Computed values

| Formula | Case | Method | Remark | Result |
|---|---|---|---|---|
| RuAl(110)/Pca2_1-Hf0.5Zr0.5O2(001)/RuAl(110) heterostructure under short-circuit boundary conditions | 8 cation planes thick, ordered alloy, CsCl-type RuAl strained to fit the film, abrupt single-domain model, polarization counted from cubic fluorite, with 1 O removed for each outermost cation at its top interface | TASK on r2SCAN+rVV10 geometries | not checked against measurements | difference in average electron barrier height of the two interfaces (polarization up minus down) -0.89 eV |
| reaction EtCpH* → (EtCp)* + H* on Al-terminated NiAl(100) | EtCpH: 1-ethylcyclopentadiene | r2SCAN+rVV10//rev-vdW-DF2 | the same calculation in rev-vdW-DF2 missed its lab check | activation energy from the adsorbed reactant 0.97 eV; energy of the activated complex relative to the reactant in the gas phase -1.84 eV |
| bare (110) surface of rutile TiO2 | O atom (in OH; bonded to H, and to Ti of the surface) of the adsorbed product of the step H2O → OH* + H* (H2O dissociates at a bond to H), 0.87 nm⁻² coverage | r2SCAN ΔSCF on r2SCAN+rVV10 geometries | the product may have lower forms | binding energy Eb of the oxygen 1s level with respect to the vacuum level of the surface without adsorbates (calibrated to one measured line) 537.06 eV; O 1s BE shift from the substrate signal 1.00 eV; O 1s BE shift from the substrate line (initial-state part only) -0.14 eV; O 1s XPS shift due to final-state effects, measured from the substrate's own peak 1.14 eV |
| θ-Al2O3 | H_i–Ga_Al complex, charge 0, spin 1/2, on the Al site with 4 O at a mean 1.77 Å, about C1 symmetry, nucleus: O with 1 Ga at 1.83 Å and 2 Al at 1.83 to 1.86 Å, 2.24 Å from the atom with the most spin | DD-PBE0 on HSE06 geometries | this charge is never the stable one | isotropic part of the ¹⁷O hyperfine tensor -50.7 MHz; uniaxial hyperfine constant b of the oxygen-17 nucleus (A∥ = a + 2b) -8.76 MHz; electric quadrupole interaction constant eQV_zz/h of O-17 3.81 MHz; integrated spin magnetization in the atom's Voronoi volume 0.049 electrons |